According to r²SCAN, a (11-20)-oriented CCaFKO3 surface in P-6m2 (7.7 Å film) has an electron affinity of 1.49 eV.
At the HSEsol level, a (100) film of KAlF4 (about 7 Å thick (on the ordered crystal's own axes), with Br for the outermost F) shows an electron affinity of 2.19 eV.
Experimentally, GaSe (phase not stated) has an electron affinity of 3.35 eV. According to r²SCAN, a sheet of beta-GaSe in P63/mmc (3 layers) has an electron affinity of 3.82 eV.
At the r²SCAN level, a (100)-oriented Ca3H2I4 surface in I4/mmm (8.9 Å film) shows an electron affinity of 2.85 eV.
At the r2SCAN+D3(BJ) level, the (11-20) surface of SrLi4CTe in R3m (10.6 Å film) (remark: doubtful: the cells may differ in a second way, such as a distortion that only some of them made, so their differences needn't come from the stated change) shows an electron affinity of 2.33 eV.
According to GGA-PBE, a (010)-oriented AsGaInP surface in Pm (10.2 Å film) has an electron affinity of 3.94 eV.
Experiment gives SiO2 (amorphous) an electron affinity of 0.9 eV (300 K, approximate). At the r²SCAN level, the (0001) surface of α-quartz SiO2 in P3221 (9.1 Å film) shows an electron affinity of 4.39 eV.
According to GGA-PBE, a (110)-oriented C surface in Fd-3m (6.3 Å film, hydrogen-capped) has an electron affinity of 1.04 eV.
At the r2SCAN+D3(BJ) level, a free-standing 2D crystal of skippenite (Bi2Se2Te) (2 layers) shows an electron affinity of 4.71 eV.
According to optB88-vdW, a free-standing 2D crystal of GaInSe2 in P63mc (2 layers) (remark: doubtful) has an electron affinity of 4.60 eV.
As measured, the (110) surface of InP (F-43m) has an electron affinity of 4.38 eV (single crystal, (110) face, photoelectric threshold minus gap). At the HSE06@PBE level, the (110) surface of zinc-blende InP in F-43m (4.2 Å film) shows an electron affinity of 3.41 eV.
At the r²SCAN level, a (100)-oriented CeCo2Si2 surface in I4/mmm (3.9 Å film) shows an electron affinity of 3.88 eV.
At the PBE+U level, a (110)-oriented Cu4OS surface in P-43m (6.4 Å film) shows an electron affinity of 4.36 eV.
At the LDA level, a free-standing 2D crystal of MoO6W in Pmn21 (2 layers) shows an electron affinity of 7.93 eV.
At the revPBE+D3(BJ) level, a (11-20)-oriented AlInN2 surface in P3m1 (10.0 Å film) shows an electron affinity of 4.15 eV.
At the r²SCAN level, a (100)-oriented O3SnZn surface in C2/m (12.6 Å film) shows an electron affinity of 5.29 eV.